1. NiCl2 bulk phase (R-3m), etch reaction NiCl2(s) + HI(g) → NiClI(g) + HCl(g): RPBE//r2SCAN+rVV10 (remark: only r2SCAN+rVV10 has a lab check's verdict) overall reaction energy per removed atom 0.61 eV
2. bulk Al2O3 (R-3c), etch reaction 1/2 Al2O3(s) + 3 HCl(g) + PMe3(g) → AlCl3(PMe3)(g) + 1.5 H2O(g): ωB97M-V//r2SCAN+rVV10 (remark: only r2SCAN+rVV10 has a lab check's verdict) overall reaction energy per removed atom 0.04 eV
3. chlorinated (-111)-oriented slab of monoclinic HfO2 with 9.2 × 10¹⁴ chlorine atoms per cm², reaction Hf* + 4 Cl* + HCOOH(g) → Hf vacancy + HfCl3(HCOO)(g) + HCl(g) at a top Hf atom (originally bonded to 4 O and 3 Cl), cell area 1.31 nm²: HSE06-D3(BJ)//r2SCAN+rVV10 (remark: r2SCAN+rVV10 missed its lab check on which materials etch; includes the strain of a crowded layer; may include a rearrangement of the surface) overall reaction energy per removed atom 2.05 eV
4. fluorinated beta-Ga2O3(010), 11.6 F/nm², reaction Ga* + 3 F* + CH3OH(g) → Ga vacancy + GaF2(OCH3)(g) + HF(g) at a top Ga atom (originally bonded to 3 F and 2 O), cell area 1.37 nm²: RPBE//r2SCAN+rVV10 (remark: r2SCAN+rVV10 missed its lab check on which materials etch; the surface is metastable, as it has a lower form) overall reaction energy per removed atom 2.46 eV
5. β-ZrF4(100), reaction Zr* + 4 F* + 3 C2H6(g) → Zr vacancy + ZrF(C2H5)3(g) + 3 HF(g) at a top Zr atom (originally bonded to 6 F), 1.54 nm² cell: HSE06-D3(BJ)//r2SCAN+rVV10 (remark: r2SCAN+rVV10 missed its lab check on which materials etch) overall reaction energy per removed atom 10.38 eV
6. In2O3 bulk phase (Ia-3), etch reaction 1/2 In2O3(s) + 3 Htfac(g) → In(tfac)3(g) + 1.5 H2O(g) (tfac = trifluoroacetylacetonate): RPBE//r2SCAN+rVV10 (remark: only r2SCAN+rVV10 has a lab check's verdict) overall reaction energy per removed atom -0.18 eV
7. (0001) facet of LaF3, reaction La* + 3 F* + pyridine(g) → La vacancy + LaF3(py)(g) (py = pyridine) at a top La atom (originally bonded to 9 F), cell area 1.33 nm²: rev-vdW-DF2//r2SCAN+rVV10 (remark: not checked against measurements) overall reaction energy per removed atom 4.29 eV
8. F-covered monoclinic ZrO2(-111), 18.0 F atoms/nm², reaction Zr* + 4 F* + 3 SiBr4(g) → Zr vacancy + ZrFBr3(g) + 3 SiFBr3(g) at a top Zr atom (originally bonded to already come out onto the surface, 6.4 Å from its site, and has 6 F), after surface restructuring, in a cell of 1.33 nm²: ωB97M-V//r2SCAN+rVV10 (remark: r2SCAN+rVV10 missed its lab check on which materials etch; the surface has many rebuilt forms, and lower ones may exist; the surface is metastable, as it has a lower form) overall reaction energy per removed atom 1.57 eV
9. α-AlF3(11-20), reaction Al* + 3 F* + 3 SiH4(g) → Al vacancy + AlH3(g) + 3 SiH3F(g) at a top Al atom (originally bonded to 5 F), cell area 1.39 nm²: r2SCAN+rVV10 (remark: this method missed its lab check on which materials etch) overall reaction energy per removed atom 6.15 eV
10. (01-12) facet of InF3, reaction In* + 3 F* + 2 PMe3(g) → In vacancy + InF3(PMe3)2(g) at a top In atom (originally bonded to 6 F), cell area 1.17 nm²: rev-vdW-DF2//r2SCAN+rVV10 (remark: not checked against measurements) overall reaction energy per removed atom 1.76 eV
11. (10-14) facet of MnCl2, reaction Mn* + 2 Cl* + 2 Hhfac(g) → Mn vacancy + Mn(hfac)2(g) + 2 HCl(g) at a top Mn atom (originally bonded to 5 Cl), cell area 1.58 nm²: rev-vdW-DF2//r2SCAN+rVV10 (remark: r2SCAN+rVV10 missed its lab check on which materials etch) overall reaction energy per removed atom 1.98 eV
12. fivefold site of GaF3(01-12), reaction Ga* + 3 F* + 3 SiCl4(g) → Ga vacancy + GaCl3(g) + 3 SiFCl3(g) at a top Ga atom (originally bonded to 5 F), cell area 2.01 nm²: ωB97M-V//r2SCAN+rVV10 (remark: r2SCAN+rVV10 missed its lab check on which materials etch) overall reaction energy per removed atom 1.80 eV
13. β-ZrF4(100) with one extra ZrF4 unit, reaction Zr* + 4 F* + C2H6(g) → ZrF3(C2H5)(g) + HF(g) at the added Zr atom (originally bonded to 6 F), cell area 1.54 nm²: rev-vdW-DF2//r2SCAN+rVV10 (remark: r2SCAN+rVV10 missed its lab check on which materials etch) overall reaction energy per removed atom 3.72 eV
14. (010) facet of YF3, reaction Y* + 3 F* + 3 Ga(NMe2)3(g) → Y vacancy + Y(NMe2)3(g) + 3 GaF(NMe2)2(g) at a top Y atom (originally bonded to 8 F), cell area 1.66 nm²: RPBE//r2SCAN+rVV10 (remark: r2SCAN+rVV10 missed its lab check on which materials etch) overall reaction energy per removed atom 5.36 eV
15. ZnF2 bulk phase (P42/mnm), etch reaction ZnF2(s) + 2 HNMe2(g) → Zn(NMe2)2(g) + 2 HF(g): rev-vdW-DF2//r2SCAN+rVV10 (remark: only r2SCAN+rVV10 has a lab check's verdict) overall reaction energy per removed atom 3.31 eV
16. (100) facet of HfF4, reaction Hf* + 4 F* + CF3COOH(g) → Hf vacancy + HfF3(CF3COO)(g) + HF(g) at a top Hf atom (originally bonded to 6 F), cell area 1.52 nm²: RPBE//r2SCAN+rVV10 (remark: r2SCAN+rVV10 missed its lab check on which materials etch) overall reaction energy per removed atom 1.25 eV
17. AlOF in the amorphous phase, reaction Al* + 3 F* + 3 HCl(g) → Al vacancy + AlCl3(g) + 3 HF(g) at a top Al atom (originally bonded to 4 F and 2 O), after surface restructuring, in a cell of 1.39 nm²: rev-vdW-DF2//r2SCAN+rVV10 (remark: r2SCAN+rVV10 missed its lab check on which materials etch; one site of one small amorphous model) overall reaction energy per removed atom 5.39 eV
18. (10-14) facet of CoCl2, reaction Co* + 2 Cl* + 2 H(Me2amd)(g) → Co vacancy + Co(Me2amd)2(g) + 2 HCl(g) (Me2amd = N,N'-dimethylacetamidinate) at a top Co atom (originally bonded to 5 Cl), cell area 1.49 nm²: ωB97M-V//r2SCAN+rVV10 (remark: r2SCAN+rVV10 missed its lab check on which materials etch; another spin state is close in energy) overall reaction energy per removed atom 4.07 eV
19. bare NiO(100), reaction Ni* + 2 HCOOH(g) → Ni vacancy holding 2 H + Ni(HCOO)2(g) at a top Ni atom (originally bonded to 5 O), 1.38 nm² cell: r2SCAN+rVV10 (remark: this method missed its lab check on which materials etch; another spin state is close in energy) overall reaction energy per removed atom 1.03 eV
20. fivefold site of ScF3(100), reaction Sc* + 3 F* + 3 HCOOH(g) → Sc vacancy + Sc(HCOO)3(g) + 3 HF(g) at a top Sc atom (originally bonded to 5 F), cell area 1.62 nm²: RPBE//r2SCAN+rVV10 (remark: r2SCAN+rVV10 missed its lab check on which materials etch; the vacancy's form may be peculiar to r2SCAN+rVV10) overall reaction energy per removed atom 4.89 eV
21. (10-10) facet of LaCl3, reaction La* + 3 Cl* + 2 CO(g) → La vacancy + LaCl3(CO)2(g) at a top La atom (originally bonded to 8 Cl), cell area 1.96 nm²: rev-vdW-DF2//r2SCAN+rVV10 (remark: not checked against measurements) overall reaction energy per removed atom 3.61 eV
22. F-terminated wurtzite ZnO(10-10) with 11.9 F/nm², reaction Zn* + 2 F* + PMe3(g) → Zn vacancy + ZnF2(PMe3)(g) at a top Zn atom (originally bonded to 4 F and 1 O), cell area 1.34 nm²: HSE06-D3(BJ)//r2SCAN+rVV10 (remark: not checked against measurements; the surface is metastable, as it has a lower form) overall reaction energy per removed atom 1.53 eV
23. TiO2 bulk phase (P42/mnm), etch reaction TiO2(s) + 4 Hhfac(g) → Ti(hfac)4(g) + 2 H2O(g): rev-vdW-DF2//r2SCAN+rVV10 (remark: only r2SCAN+rVV10 has a lab check's verdict) overall reaction energy per removed atom 0.08 eV
24. clean rutile SnO2(110) surface, reaction Sn* + 4 CH3COOH(g) → Sn vacancy holding 4 H + Sn(CH3COO)4(g) at a top Sn atom (originally bonded to 5 O), cell area 1.29 nm²: rev-vdW-DF2//r2SCAN+rVV10 (remark: r2SCAN+rVV10 missed its lab check on which materials etch; sensitive to the slab's thickness) overall reaction energy per removed atom -1.96 eV